Q: What does rev-vdW-DF2 give for the elementary step AlBrCl* + * → AlBr* + Cl* on Al3Ti(110) with Al termination (remark: this method missed its lab check)?
A: The energy barrier for the surface reaction from the adsorbed initial state is 0.39 eV.

Q: What does optB88-vdW//rev-vdW-DF2 give for Mo(PF3)3(a) → Mo(PF3)2(a) + PF3(a) on the molybdenum (110) surface (remark: the same calculation in rev-vdW-DF2 missed its lab check; the saddle is mainly another motion than the bond's breaking)?
A: The energy barrier for the surface reaction from the adsorbed initial state is 0.33 eV.

Task: estimate the rev-vdW-DF2 result for O atom transfer from adsorbed cyclo[C(CH2CH3)(O)CHCHCHCH] to the Ni(111) surface to leave adsorbed EtCp (remark: this method missed its lab check).
Answer: energy barrier for the surface reaction from the adsorbed initial state 0.34 eV

Q: What does rev-vdW-DF2 give for dissociation of adsorbed C2H4 into 2 adsorbed CH2 on W(110) (remark: this method missed its lab check)?
A: The energy barrier for the surface reaction from the adsorbed initial state is 0.81 eV and the transition-state energy relative to the gas-phase reactant is -1.07 eV.

Task: estimate the rev-vdW-DF2 result for the reaction Co(CO)(NO)* → Co(NO)* + CO* on Al/Co-terminated CoAl(110) (remark: this method missed its lab check).
Answer: energy barrier for the surface reaction from the adsorbed initial state 0.35 eV

Q: What does RPBE//rev-vdW-DF2 give for the reaction SiBrI2* → SiBrI* + I* on Si-terminated tetragonal MoSi2(112) (remark: the surface itself rearranges)?
A: The energy barrier for the surface reaction from the adsorbed initial state is 0.33 eV.

Task: estimate the optB88-vdW//rev-vdW-DF2 result for the surface reaction HCOOH(ads) → COOH(ads) + H(ads) on Ru(0001) precovered with 1.3 ethylcyclopentadienyl groups per nm² (cell cross-section 1.59 nm^2) (remark: the same calculation in rev-vdW-DF2 missed its lab check on clean surfaces' barriers).
Answer: energy barrier for the surface reaction from the adsorbed initial state 0.27 eV and reverse activation barrier from the separately adsorbed products 1.08 eV

Q: What does rev-vdW-DF2 give for the reaction SiHCl3* → SiCl3* + H* on Si-terminated C49-TiSi2(021) (axes a < c < b) (remark: this method missed its lab check)?
A: The energy barrier for the surface reaction from the adsorbed initial state is 0.18 eV and the transition-state energy relative to the gas-phase reactant is -0.16 eV.